Calculated properties

* MoSi2 in Pnma, (101) surface: r2SCAN work function φ 4.51 eV; vs experimental value: MoSi2 (I4/mmm): work function = 4.73 eV